According to PET-OMat-S (machine-learned potential), Rb2Cu2HfS4 (#21) (remark: without LO-TO splitting) has an ω_max(Γ) of 381 cm^-1.

At the DFT-PBEsol level, MgCu2In2S5 (#8) (+3% isotropic strain within the (010) plane) (remark: without LO-TO splitting) shows an ω_max(Γ) of 352 cm^-1.